First-principles data

compound  space group  system  theory  remark  result
baddeleyite-type hafnium oxide  -  substitutional In impurity at the Hf site next to the H interstitial, net spin 1 μB at charge -1 and 0 μB at charge -2, in a metastable form at charge -2  DD-r2SCAN  one charge is never the lowest (negative U); the pair isn't bound at some charges  transition level above valence band (-1/-2) 6.32 eV; transition level below conduction band (-1/-2) 0.26 eV
3C-SiC  F-43m  F on C's site, net spin 0 μB at charge +3 and 1 μB at charge +2  HISS  this method missed its lab check  transition level above valence band (+3/+2) 1.55 eV; transition level below conduction band (+3/+2) 1.20 eV
C-type scandium oxide  -  substitutional Rh impurity at the Sc site, on the 8a site with 6 O neighbours at a mean 2.12 Å  HSE06 hybrid DFT  less sure for a partly filled d or f shell; the host's gap may be too narrow  transition level above valence band (-1/-2) 4.41 eV; transition level below conduction band (-1/-2) 1.30 eV